Simulation summary

Formula & Symmetry & Case & Method & Remark & Result & measured \\
\hline
monoclinic Sn5O6 & P2_1/c, monoclinic & - & r²SCAN+rVV10 & - & mean atomic volume 17.3 Å^3/atom & - \\
cubic Al8BiAs7 & F-43m, cubic & - & r²SCAN+rVV10 & - & elongation of the equilibrium crystal habit 1; flatness of the minimum-surface-energy crystal shape 1; percentage of total facet area from the dominant form in the equilibrium morphology 100 %; mean specific surface energy of the Wulff polyhedron 0.867 J m⁻²; E_form (5 nm NP) -0.324 eV/atom; sphericity of the Wulff shape 0.90 & - \\
trigonal In2Al4O9 & P-3c1, trigonal & scandium interstitial defect & r2SCAN & - & partial atomic volume of a single added Sc atom 61.0 Å^3; change in total magnetization of the cell upon insertion of one Sc atom 0.00 Bohr magnetons & - \\
V3GeC & Cmcm & interstitial He & r2SCAN & - & binding energy Eb of one inserted He atom -3.97 eV; partial atomic volume of a single added He atom 6.7 Å^3; change in total magnetization of the cell upon insertion of one He atom 0.00 Bohr magnetons & - \\
monoclinic MnNi5 & C2/m, monoclinic & - & r2SCAN & - & shear modulus 94 GPa; modulus of elasticity in tension 242 GPa & - \\
tetragonal Ni5Be4Zn & P4/mmm, tetragonal & - & r2SCAN & - & volumetric mass density 7.09 g/cm3; energy relative to competing phases -1 meV atom⁻¹; cohesive energy (E_coh) 4.42 eV/atom; N(EF) 0.27 per eV per atom & - \\
tetragonal Er4Sb3Se & I4/mmm, tetragonal & - & r²SCAN+rVV10 & - & formation enthalpy -1.53 eV/atom & - \\
triclinic Li12Pa3MoSe16 & P1, triclinic & - & r2SCAN & the magnetic order is undecided & magnetic moment per atom 0.03 μB per atom & - \\
tetragonal SrCa26(O2)27 & I4/mmm, tetragonal & - & r2SCAN & - & mean atomic volume 12.1 Å^3/atom & - \\
Fe5Ni4 & I4/mmm & - & r2SCAN & - & mean atomic volume 11.2 Å^3/atom & - \\
orthorhombic AcTaO4 & Cmc2_1, orthorhombic & - & GW (G₀W₀@r²SCAN) & - & theoretical energy band gap 5.24 eV & - \\
trigonal InSnSe3 & P-31m, trigonal & - & HSE06+D3 & - & formation enthalpy -0.46 eV/atom & - \\
monoclinic Mn5Si & C2/m, monoclinic & - & r2SCAN & - & mean atomic volume 12.5 Å^3/atom & - \\
cubic CoAl31 & Pm-3m, cubic & - & r2SCAN & - & magnetic moment per atom 0.00 μB per atom & - \\
orthorhombic V2Al & Fmmm, orthorhombic & - & r2SCAN & the magnetic order is undecided & magnetic moment per atom 0.00 μB per atom & - \\
SbAsSe3 & Pnma & - & HSE06+D3 & - & formation enthalpy -0.19 eV/atom & - \\
triclinic Ag16Hg7TiSi8O32 & P1, triclinic & - & r2SCAN & - & mean atomic volume 14.2 Å^3/atom & - \\
SnSiSe4 & I-4 & (101) surface & r2SCAN & - & specific surface energy 0.43 J m⁻² & - \\
monoclinic Bi4O3(BO3)2 & P2_1/c, monoclinic & - & HSE06 & - & theoretical direct gap Eg^dir 4.00 eV; theoretical band gap in the presence of spin-orbit coupling 3.53 eV & band gap 3.02 eV \\
hexagonal Er3CuAu2Al3 & P-62m, hexagonal & (10-10) surface & r2SCAN & - & specific surface energy 1.49 J m⁻² & - \\
monoclinic CaS3O10 & P2_1/c, monoclinic & - & r2SCAN & - & mean atomic volume 13.8 Å^3/atom & - \\
tetragonal Ba16LaAg8Sc7O32 & I4/mmm, tetragonal & (211) surface & r2SCAN & - & specific surface energy 0.87 J m⁻² & - \\
monoclinic Ti2V2C3 & C2/m, monoclinic & dilute Se solute & r2SCAN & - & heat of solution of selenium on the carbon sublattice 1.69 eV; solution energy of Se on the C site at saturation 3.75 eV; change in supercell volume on replacing one carbon atom with selenium 14.2 Å^3 & - \\
tetragonal CdAu2F8 & P4/mcc, tetragonal & - & HSE06 & - & theoretical energy band gap 3.95 eV & - \\